Formula, Symmetry, System, Theory, Density of states within about 0.4 eV of the Fermi energy [states/eV per atom]
Ta3SnS6, P63/mcm, -2% biaxial strain in the (11-20) plane, DFT (PBE), 0.251
tetragonal NiPtAg2Cu4, P4/mmm, -, DFT (PBE), 0.408
monoclinic WMoTe4, Pm, -, r2SCAN+rVV10, 0.292
monoclinic In10GaGe, C2, -, r2SCAN meta-GGA, 0.441
trigonal Mo3TaS6Se2, P3m1, "-4.5% biaxial strain parallel to (0001), zero out-of-plane strain", DFT (PBE), 0.190
trigonal In6N5P, P3m1, -, MS2, 0.065
trigonal TiMo2NbS8, P3m1, -, DFT (PBEsol), 0.301
monoclinic WMo3SeTe7, Pm, biaxially strained by +0.8% in the (001) plane, r2SCAN+rVV10, 0.295
trigonal Zr4SSe6Te, P3m1, biaxially strained by +1% in the (0001) plane, r2SCAN meta-GGA, 0.109
monoclinic Ru2Al9, P2_1/c, -, optB86b-vdW, 0.377
monoclinic Pd3Co5Si8, Cm, uniaxial strain ε = +3% along [100], DFT (PBEsol), 0.357
orthorhombic W3SnS4Se4, Pmm2, -, r2SCAN+rVV10, 0.213